First-principles data

At the r²SCAN+rVV10 level, the reaction O-AsCl2* + H2O → O-AsCl(OH)* + HCl (co-reactant's ligand exchange; following O-H* + AsCl3 → O-AsCl2* + HCl; the grafted As is bonded to one O of the surface) on α-cristobalite SiO2(101) slab with 4.9 single Si–OH groups per square nanometer of surface (A_cell = 1.63 nm²) (remark: charges from the smooth valence density) shows a Bader partial charge q of the As reaction center in the transition state of 1.71 e, a Bader partial charge q of the Cl reaction center in the transition state of -0.71 e, a Bader partial charge q of the O reaction center in the transition state of -1.26 e and a Bader partial charge q of the H reaction center in the transition state of 0.66 e.